Calculated properties

compound & space group & case & method & remark & result \\
\hline
monoclinic potassium calcium zirconium selenide K$_{2}$CaZrSe$_{4}$ & P2/m & - & optPBE-vdW & - & theoretical min. direct gap 0.785 eV \\
Pb4GeTe5 & I4 & - & DFT (PBEsol) & doubtful & m$_{h}$* (harmonic average over directions) 0.138 mₑ \\
tetragonal manganese palladium arsenide MnPd$_{5}$As & P4/mmm & parallel spins & DFT (PBEsol) & - & cell parameter a 3.932 Å; unit-cell parameter c 6.854 Å; ρ$_{calc}$ 10.37 g/cm3; average nearest-neighbour interatomic distance 2.554 Å \\
Cr3Pt2Pd5 & P4/mmm & - & DFT (r2SCAN) & - & net magnetization 1.09 μ_B/atom \\
hexagonal titanium gallium phosphide Ti$_{6}$Ga$_{2}$P & P-62m & - & rSCAN & - & DOS near E$_{F}$ (about ±0.2 eV) 0.775 states/eV per atom \\
cubic Ti-Ga compound TiGa$_{7}$ & Fm-3m & under biaxial strain of +1% in the (001) plane & hybrid DFT (HSE06) & - & DOS near E$_{F}$ (about ±0.2 eV) 0.493 states/eV per atom; total energy per atom referenced to zero strain 1.142 meV/atom; ⟨σ$_{∥}$⟩ (tension positive) 1.061 GPa \\
orthorhombic Ga$_{2}$MnO$_{8}$Sb & Cmmm & - & HSEsol & - & maximum site-projected spin moment 2.653 μB \\
Fe5BGe2 & I4/mcm & - & DFT (r2SCAN) & - & cell volume per atom 11.3 A^3/atom \\